PBEsol + Landauer transport predicts that Ir (fcc) GB Σ9 (111)/($\bar{1}$$\bar{1}$5) (asymmetric tilt about [1$\bar{1}$0]) (remark: the same calculation in r2SCAN missed its lab check) has an ASR (area-specific resistance) of 0.508 fΩ m², a mean probability of electron backscattering into the (111) grain for incidence from that grain of 48.3 %, a mean probability of electron backscattering into the ($\bar{1}$$\bar{1}$5) grain for incidence from that grain of 52.0 % and a Landauer conductance per unit area of 0.9875 ×10¹⁵ S/m².
DD-r2SCAN predicts that a missing nitrogen atom in sinoite (Si$_{2}$N$_{2}$O) (lowest-energy configuration for each charge state) (remark: the same atoms are lower as another defect; the supercell may bias an open shell's anisotropy; not checked against measurements) has a lowest principal value of the force dipole tensor at defect charge q = 0 (positive when it dilates the crystal) of -15.2 eV, a middle principal value of the elastic dipole tensor P$_{ij}$ at q = 0 (positive = expands the crystal) of -0.6 eV and a largest principal value of the elastic dipole tensor in charge state 0 (positive for lattice expansion) of 4.3 eV.
RPBE on r2SCAN geometries predicts that Ir replacing Ru at the coherent twin interface with (10$\bar{1}$1) twin plane in Ru (space group P6$_{3}$/mmc) (remark: not checked against measurements) has an E$_{seg}$ at the tighter in-plane site of the fault, negative for binding of -0.005 eV and a ΔE$_{seg}$ (most favorable site near the fault, negative = segregation favored) of -0.003 eV.
HSE06 on r2SCAN geometries gives an O atom (bonded to 1 In, 1 Ga and 2 Zn; 3.61 Å from the defect) at interstitial H (charge -1; as a hydroxyl; nearest metals Ga at 2.5 Å, Ga at 2.7 Å, In at 2.7 Å, Ga at 3.3 Å and Zn at 3.3 Å) in amorphous InGaZnO4 of low density (5.24 g/cm³) (remark: such values missed their lab check; a learned potential made the glass; metals trap two of the electrons, and in HSE06 such forms are almost never as stable as charge +1; includes a lasting rearrangement of the glass) an electric quadrupole coupling constant C_Q of the O-17 nucleus of 2.48 MHz.
PBEsol ΔSCF on r2SCAN+rVV10 geometries predicts that an F atom (bonded to Mo, and to Cu of the surface; one of 3 alike) of intact adsorbed MoF6 on bare Cu(111) (coverage 1.14 per nm²) (remark: not checked against measurements) has a F 1s binding energy shift relative to F bonded to Mo in gas-phase MoF$_{6}$ (work function of the adsorbate-free surface added) of -4.28 eV.
PBE0-D3(BJ)//ωB97X-D3(BJ) gives the gas-phase dissociative electron attachment e⁻ + SiH2(OSiH3) → SiH2⁻ + SiH3O (remark: not checked against measurements) a thermochemical threshold E$_{th}$(0 K) of 3.26 eV.
ωB97M-V//ωB97X-D3(BJ) gives gaseous Ir(MeCp)2 (name: bis(methylcyclopentadienyl)iridium) a ground-state spin multiplicity (2S + 1) of 2.
r²SCAN predicts that C on As's site in zinc-blende AlAs (space group F-43m) (charge -1, atom: Al with 1 C at 2.01 Å and 3 As at 2.53 Å, 2.0 Å from the defect) has a QTAIM atomic charge of Al in the ground state of 2.06 e and a defect-induced change in the Bader charge on aluminum of 0.07 e.
r2SCAN on r2SCAN+rVV10 geometries gives a C atom (bonded to 3 H and C; one of 3 alike) of gaseous tert-butylhydrazine (tBuNHNH2) (isolated molecule) a Q$_{Bader}$ of C (ground state) of -0.02 e, a Q$_{Bader}$ of C (final state, incl. core-hole charge) of -1.09 e and an initial-state ΔBE(C 1s) range across like atoms (max − min) of 0.32 eV.
rev-vdW-DF2//r2SCAN+rVV10 predicts that the etch step (*O)2SiF2 + FNO(g) → (*O)SiF3 + *ONO (FNO breaking the Si-O back bond) on (0001) face of alpha-quartz SiO$_{2}$ bearing 9.7 geminal silanols per square nanometer (lateral cell size: 1.44 nm²) (remark: not checked against measurements) has an energy change on adsorption of the intact reactant (negative if bound) of -0.39 eV, a relative energy of the product (separated reactants = 0) of 0.54 eV and a reaction energy at the most favourable site found (product relative to separated reactants) of 0.47 eV.
one-shot HSE06 on r2SCAN+rVV10 orbitals and geometries gives an m-HfO$_{2}$ (001) slab in vacuum (P21/c, 6 cation layers) (2×1 cell, bare, doped with 1 Si for Hf per 53 Å² cell, dopants in the second cation layer) (remark: not checked against measurements) an energy of solution of silicon from α-cristobalite, releasing monoclinic HfO$_{2}$ of 1.298 eV per Si.
optB88-vdW//rev-vdW-DF2 predicts that the dissociation of adsorbed NH$_{3}$ into adsorbed NH$_{2}$ and H on Cl-precovered Mo(110) (8.9 Cl atoms per nm²) (periodic surface cell of 1.12 square nanometres) (remark: the same calculation in rev-vdW-DF2 missed its lab check on clean surfaces' barriers; the layer rearranges into a higher form than its reference, and a lower one may exist; the barrier may be too high, as the path starts above the reactants' lowest state) has a forward activation barrier from the adsorbed reactant of 1.37 eV and a reverse E$_{a}$ relative to isolated adsorbed products of 1.25 eV.
r2SCAN+rVV10 gives a C atom (in C4H10Al; bonded to 2 H, C and Al; one of 2 alike) of reacted AlEt3 (split into C4H10AlCl (with Cl from the slab, with no bond to the surface) and C2H5 (on Si)) on Si(100)-(2×1), with one Cl on each dimer atom (coverage 0.85 per nm²) (remark: other products may be lower) a C-H bond distance of 1.10 Å, a C-C bond distance of 1.53 Å, a C-Al bond distance of 1.95 Å and a perpendicular height above the outermost heavy atom of the adsorbate-free substrate of 2.6 Å.
ωB97M-V//ωB97X-D3(BJ) predicts that the gas-phase dissociative electron attachment e⁻ + LaMe3 → LaMe2 + CH3⁻ (remark: not checked against measurements) has a thermochemical threshold E$_{th}$(0 K) of 2.77 eV.
HSE gives Re on C's site in 4H-SiC (space group P63mc) (on the 2a site with 4 Si neighbours at a mean 1.89 Å) (remark: a further charge may be stable) a maximum stable charge state, q$_{max}$ of 3 e and a lower limit of the stable charge states of -1 e.
r2SCAN + defect scattering theory predicts that a silicon-on-titanium antisite defect in TiSi (titanium silicide) (space group Pnma) (remark: not checked against measurements; only the initial slope, as a whole at.% may add far less) has an average residual resistivity per at.% over crystal directions, dilute limit of 76.6 μΩ cm per at.%, a dilute-limit defect resistivity per at.% for current along a of 81.6 μΩ cm per at.%, a Δρ$_{0}$,b/c in the dilute limit of 70.8 μΩ cm per at.% and a specific residual resistivity along the c axis (dilute limit) of 77.5 μΩ cm per at.%.